Simulation summary

B1WC run on AuCoS2 [R-3m] finished: calculated band gap E_g = 1.19 eV